At the DFT (r2SCAN) level, germanium interfacial diffusion at the coincidence-lattice interface of Ru(0001) against Ti-terminated TiN(111) (coincidence-site match of 16:13 surface cells, θ = 13.9°, TiN strain 0.3%, 0.3%) (remark: this method missed its lab check; an idealized interface) shows an energy difference between substitutional Ge and the most stable state of Ge there of 0.00 eV and an energy difference between the substitutional Ge–vacancy pair on Ru sites and the most stable state of Ge there of 1.35 eV.

At the DFT (PBEsol) level, Ge diffusion in bulk hcp Ru (remark: the same calculation in r2SCAN missed its lab check) shows an energy difference between substitutional Ge and the most stable state of Ge there of 0.00 eV and an energy difference between the substitutional Ge–vacancy pair on Ru sites and the most stable state of Ge there of 2.60 eV.

At the RPBE level, germanium diffusion along the Σ11 (113)[1-10] symmetric tilt grain boundary in face-centered cubic iridium (remark: the same calculation in r2SCAN missed its lab check) shows an energy difference between substitutional Ge and the most stable state of Ge there of 0.00 eV and an energy difference between the substitutional Ge–vacancy pair on Ir sites and the most stable state of Ge there of 0.95 eV.